Simulation summary

MoN (P6₃/mmc) was studied in MS2, where its density of states within about 0.4 eV of the Fermi level equals 0.409 states/eV per atom.
Within PBE, Cr at the Fe position (Cr_Fe) in Fe₂CoZn (P4/mmm) (25% Cr) is found to have a density of states within about 0.4 eV of the Fermi level of 1.090 states/eV per atom, a spin polarisation near the Fermi level of 4.89 %, a net spin moment of the cell of 10.96 μB and a largest spin moment on one atom of 2.499 μB.
Within SCAN, a neutral K-on-Bi antisite in KBi2 (Fd-3m) (24-atom cell) (remark: doubtful: the k-mesh, or the interpolation on it, may be too coarse) is found to have a density of states within about 0.4 eV of the Fermi level of 0.268 states/eV per atom.
Within LDA, a (112̄0)-oriented surface of niccolite (NiAs) (5.5 Å film) is found to have a density of states within about 0.4 eV of the Fermi level of 0.679 states/eV per atom.